When V_O + F near the interface of a-Al2O3 on a-SiO2 (a-SiO2 side of interface 1, d = 0.5 Å) is calculated with HSE06 (remark: one site in one model; a metastable level; includes a wider rearrangement of the stack; this method missed its lab check), the (+1/0) charge transition level above the VBM of amorphous Al2O3 is 4.95 eV and the (0/-1) charge transition level above the VBM of amorphous Al2O3 is 3.51 eV.
We ran HSE06 on N_O defect near the interface between amorphous Al2O3 and the amorphous InGa3Zn2O8 beneath it (d = 1.1 Å from interface 1 into a-InGa3Zn2O8, first shell 2 Ga / 1 In) (remark: one site in one model; includes a wider rearrangement of the stack; not converged with the cell's size; an unsure charge correction; its depth differs with its charge; this method missed its lab check) and found that its (+4/+3) charge transition level above the VBM of amorphous Al2O3 is 1.52 eV and its conduction band minimum of amorphous Al2O3 minus the (+4/+3) charge transition level is 3.92 eV.